Q: What does r2SCAN-D4//ωB97X-D3(BJ) give for the reactant complex of the gas-phase reaction HfCp2Cl2 + Si(OH)(CH3)(OSiH3)2 → Hf(OSi(CH3)(OSiH3)2)Cp2Cl + HCl (singlet; second reactant: a molecular model of a silanol beside a methyl; surface modeled: a low-k organosilicate) (remark: not checked against measurements)?
A: The enthalpy at 298 K relative to the separated reactants is -39.0 kJ/mol.

Q: What does PBEsol give for interstitial F at the (112)[1-10] symmetric tilt grain boundary in θ-CuAl2 (one solute atom per 0.83 nm²) (remark: not checked against measurements; the fracture surfaces are metastable)?
A: The Rice-Wang change in the work of separation per solute atom (negative if embrittling) (solute at its most stable site on either fracture surface) is -1.47 eV.

Task: estimate the r²SCAN result for the hcp-Ru(0001)/rocksalt-TiC(001) (4 atomic layers)/hcp-Ru(0001) junction (listed from the bottom up, matched at 15:10:15 surface cells, strained by up to 1.8%, each crystal's close-packed rows turned from the last one's by 4° then 4°) (remark: an idealized interface).
Answer: net Bader charge per area of the lower Ru 0.3 e/nm², net Bader charge per area of the TiC -0.7 e/nm² and net Bader charge per area of the upper Ru 0.3 e/nm²

Q: What does LAK on r2SCAN geometries give for an O atom (bonded to 3 In and 1 Zn; 2.87 Å from the defect) at interstitial H (charge -1; as a hydroxyl; nearest metals In at 2.6 Å, In at 2.6 Å, Ga at 2.6 Å, In at 3.0 Å and In at 3.1 Å) in amorphous phase of In-Ga-Zn-O with 2:1:1 cation stoichiometry (remark: such values missed their lab check; a learned potential made the glass; it may ionize in a larger cell; metals trap two of the electrons, and in HSE06 such forms are almost never as stable as charge +1; includes a lasting rearrangement of the glass)?
A: The quadrupole coupling C_Q of ¹⁷O is -0.99 MHz.

Task: estimate the HSE06 on r2SCAN geometries result for an O atom (bonded to 2 In and 1 Ga; 2.79 Å from the defect) at an O vacancy holding one H (charge +1; as H on metal; the missing O was bonded to 3 In; nearest metals In at 2.0 Å, In at 2.1 Å, In at 2.2 Å, In at 3.2 Å and Ga at 3.6 Å) in amorphous phase of In-Ga-Zn-O with 3:1:1 cation stoichiometry (remark: such values missed their lab check; a learned potential made the glass).
Answer: quadrupole coupling C_Q of ¹⁷O 3.94 MHz

Q: What does RPBE ΔSCF on r2SCAN+rVV10 geometries give for a Pd atom (bonded to 4 O) of gaseous bis(acetylacetonato)palladium (Pd(acac)2) (isolated molecule) (remark: its lab check passed, but lacked some of these elements; its calibration, in a metal, may not carry over; less sure for a transition metal in a compound)?
A: The core-level Pd 3d5/2 binding energy (from the vacuum level, calibrated to one measured line) is 342.91 eV.

Q: What does LDA give for a 4-layer stack of MoSe2 in AbA BcB AbA BcB stacking (sites lettered from the bottom, anions in capitals) (remark: not checked against measurements)?
A: The lattice constant (fixed at the lone layer's) is 3.244 Å, the electrostatic potential step (vacuum above minus below) is -70.2 mV and the out-of-plane 2D polarization (positive upward) is -0.622 pC/m.

Q: What does B3LYP-D4/C-PCM with 12 explicit outer waters give for the [Au(C2O4)(OH)]²⁻ dianion in the aqueous phase (linear, singlet, ligand bound by 1 carboxyl O; ligand, in any protonation state: oxalate)?
A: The mean bond length from Au to the ligand's carboxyl O is 2.056 Å, the mean bond length from Au to hydroxide is 2.016 Å, the number of hydrogen bonds donated to the outer waters is 1 and the number of hydrogen bonds accepted from the outer waters is 7.

Q: What does ωB97M-V//ωB97X-D3(BJ) give for the breakup of the free W(N2)⁺ cation into a neutral W atom and the fragment ion N2⁺ (remark: not checked against measurements; unsure, as CCSD(T) disagrees; includes a large, rough spin-orbit shift; a ground state's spin is unsure)?
A: The dissociation energy at 0 K is 9.60 eV.

Task: estimate the optB88-vdW//rev-vdW-DF2 result for Al/Co-terminated CoAl(110) with adsorbed AlH(CH3)2 (remark: the same calculation in rev-vdW-DF2 missed its lab check; some starts fell apart, so it may be short-lived).
Answer: adsorption energy (negative if bound) -2.49 eV and formation energy (against Al(s), CH4(g) and H2(g)) -0.88 eV

Task: estimate the ωB97M(2) with measured sublimation enthalpies and rev-vdW-DF2's formation energy of the solid result for the reaction 2 Ni(PF3)4(g) + SiCl4(g) + 2 H2(g) → Ni2Si(s) + 8 PF3(g) + 4 HCl(g) (remark: the same calculation in ωB97M-V missed its lab check).
Answer: reaction enthalpy at 298 K 8.80 eV

Task: estimate the r2SCAN+rVV10 result for bis(hexafluoroacetylacetonato)palladium adsorbed on α-cristobalite SiO2(101) with 4.9 single silanols per nm² (coverage 0.61 per nm², intact).
Answer: shortest hydrogen bond (O-H···O, from the surface's H to the acceptor) 2.01 Å, largest change in C-F bond length on adsorption 0.016 Å and largest change in Pd-O bond length on adsorption 0.012 Å

Q: What does HSE06 give for C_i in B-tantalum pentoxide (remark: a lower state may be missing; the host's gap is unsure; this method missed its lab check)?
A: The transition level above valence band (+4/0) is 3.57 eV, the transition level below conduction band (+4/0) is 1.19 eV, the transition level above valence band (0/-2) is 3.96 eV and the transition level below conduction band (0/-2) is 0.80 eV.

Q: What does HSE06 on r2SCAN+rVV10 geometries give for layered hexagonal GaN doped with 33.3 cat% In, held flat (clamped to the wurtzite phase's (0001) plane at 0% biaxial strain, one quasi-random Ga32In16N48 cell) (remark: not checked against measurements)?
A: The energy relative to the wurtzite film is 520.0 meV per formula unit.

Q: What does HSE06 on r2SCAN geometries give for a Zn atom (bonded to 4 O at 1.92 to 2.02 Å) in amorphous phase of In-Ga-Zn-O with 3:1:2 cation stoichiometry (defect-free, quenched sample 1) (remark: such values missed their lab check; a learned potential made the glass; the sign means little, as η is near 1)?
A: The quadrupole coupling C_Q of ⁶⁷Zn is -11.3 MHz.

Q: What does LDA give for perovskite (SrTiO3)_8 containing 4 substitutional Ca at Sr positions (one quasi-random cell, (001) film at +2% biaxial strain, space group Pm, pseudocubic axes a ≤ b) (remark: not checked against measurements; for one orientation of the dopants)?
A: The lattice constant a is 3.899 Å, the lattice constant b is 3.899 Å, the lattice constant c is 3.753 Å and the volume per formula unit is 57.06 Å³.

Q: What does RPBE on rescaled rev-vdW-DF2 geometries give for diffusion of subsurface H toward the Al/Ni-terminated NiAl(110) surface (1.4 H atoms/nm², from its most stable site 2.15 to 4.3 Å deep to that up to 2.15 Å deep) (remark: not checked against measurements)?
A: The overall barrier (without zero-point energy) is 0.39 eV.

Task: estimate the HSE06 on r2SCAN geometries result for an O atom (bonded to 3 In; 2.62 Å from the defect) at interstitial H (charge +1; as a hydroxyl; nearest metals Ga at 2.5 Å, In at 2.7 Å, In at 2.8 Å, Ga at 3.1 Å and In at 3.1 Å) in InGaZnO4 with an amorphous structure (remark: such values missed their lab check; a learned potential made the glass).
Answer: quadrupole coupling C_Q of ¹⁷O 5.33 MHz

Task: estimate the ωB97M-V/SMD//B3LYP-D4 with 12 explicit outer waters result for the aqueous half-reaction [Mn(NH3)(H2O)5]³⁺ + e⁻ ⇌ [Mn(NH3)(H2O)5]²⁺ (remark: the method's mean absolute error on like measurements is 0.19 V).
Answer: standard reduction potential vs SHE 1.46 V

Q: What does transition-state theory on rev-vdW-DF2//r2SCAN+rVV10 give for HfCl4 adsorbed on a full inhibitor layer of trimethoxy(propyl)silane (bound by Si(nPr)(OMe)3 + H* → SiC5H13O2* + CH4O; 1.8 per nm²) on O-terminated TiN(111) with 1 ML O on the sites of the next N layer and H on 1/3 of the O atoms (1.62 nm² cell) (remark: not checked against measurements; with estimated vibrations)?
A: The Arrhenius activation energy of molecular desorption (250 °C) is 0.38 eV, the log10 of the rate constant of molecular desorption in s⁻¹ (150 °C) is 11.9 and the log10 of the rate constant of molecular desorption in s⁻¹ (250 °C) is 12.8.

Task: estimate the transition-state theory on optB88-vdW//r2SCAN+rVV10 (no better than guessing on published processes) result for the initial uptake of MoOCl4 after the inhibitor aniline (100 Pa; a full layer wherever it stays) on bare W(110) vs. a-SiO2 (4.1 OH/nm²) (precursor at 10 Pa) (remark: r2SCAN+rVV10 missed its lab check on sticking probabilities; first steps on ideal surfaces, not a film's selectivity; one patch of a glass that a learned potential made; the slab has a lower form; this approach missed its lab check on selectivity; uptake on W(110) may be too high).
Answer: log10 of the uptake rate on W(110) over that on SiO2 (250 °C) 1.1, log10 of the uptake rate on W(110) over that on SiO2 (400 °C) 1.9 and log10 of the uptake rate on W(110) over that on SiO2 (550 °C) 2.4

Task: estimate the r2SCAN+rVV10//rev-vdW-DF2 result for solid V(acac)2O (molecular crystal, space group P-1, 2 formula units per primitive cell) (remark: the same calculation in rev-vdW-DF2 missed its lab check on differences between like compounds).
Answer: static sublimation energy (no vibrations) 153.9 kJ/mol and sublimation enthalpy at 298 K 148.6 kJ/mol

Q: What does r2SCAN-D4//PBE0-D3(BJ) give for the gas-phase reaction Zr(NMe2)3(NEtMe) → Zr(NMe2)3 + NEtMe (remark: not checked against measurements)?
A: The bond dissociation enthalpy at 298 K is 341.5 kJ/mol.

Task: estimate the transition-state theory on r2SCAN+rVV10 result for the reaction Si2H6(g) → Si2H5* + H* (dissociative adsorption) at the two atoms of one dimer (bare Ge and bare Ge) on clean 2×1 Si(001) with all top-layer sites occupied by germanium (2.36 nm² cell) (remark: this method missed its lab check on barriers).
Answer: log10 of the rate constant of crossing the barrier in s⁻¹ (from the adsorbed state, 800 °C) 9.8 and log10 of the rate constant of crossing the barrier in s⁻¹ (from the adsorbed state, 1000 °C) 10.1